| crystal | case | theory | remark | shortest interfacial Si-Ni bond, adsorbate Si to substrate Ni [Å] |
|---|---|---|---|---|
| SiH3(NMe2) adsorbed on bare NiSi(010), in the setting Pnma, whose b is the shortest axis | coverage 0.89 per nm², intact | rev-vdW-DF2 | may include a relaxation of the slab itself; the thin slab distorts; the surface is metastable, as it has a lower form | 2.23 |